DFT results

| formula | case | method | remark | result |
|---|---|---|---|---|
| isolated slab with 5 metal-atom layers built from bulk P21/c ZrO2 in the (001) orientation | zero adsorbate coverage | r2SCAN+rVV10 | not checked against measurements | mean cation–anion bond length in cation layer 1 (numbered from the surface, average of the two faces) 2.066 Å; mean cation–anion bond length in cation layer 2 (numbered from the surface, average of the two faces) 2.126 Å; mean cation–anion bond length in cation layer 3 (numbered from the surface, average of the two faces) 2.134 Å |
| unsupported 5-cation-layer (111) slab cleaved from ferroelectric o-Hf0.5Zr0.5O2 (Pca21) | Ps along c, interleaved Hf and Zr atomic layers, double-sided NH3 adsorption, 1 per side per 45 Å² cell | r2SCAN+rVV10 | not checked against measurements | avg. bond length (cation layer no. 1 from the +P surface) 2.114 Å; avg. bond length (cation layer no. 2 from the +P surface) 2.131 Å; avg. bond length (cation layer no. 3 from the +P surface) 2.130 Å; avg. bond length (cation layer no. 4 from the +P surface) 2.132 Å; avg. bond length (cation layer no. 5 from the +P surface) 2.130 Å |
| antipolar Pbca HfO2 (211) slab in vacuum (2 cation layers) | orientation given in the axes of a 10.0 × 5.2 × 5.0 Å cell, both faces clean | r2SCAN+rVV10 | not checked against measurements | mean cation–anion bond length in cation layer 1 (numbered from the surface, average of the two faces) 2.106 Å |
| free-standing brookite TiO2(100) slab with 6 cation layers | orientation given in the axes of a 9.2 × 5.4 × 5.1 Å cell, both faces clean | r2SCAN+rVV10 | not checked against measurements | mean cation–anion bond length in cation layer 1 (numbered from the surface, average of the two faces) 1.852 Å; mean cation–anion bond length in cation layer 2 (numbered from the surface, average of the two faces) 1.941 Å; mean cation–anion bond length in cation layer 3 (numbered from the surface, average of the two faces) 1.944 Å |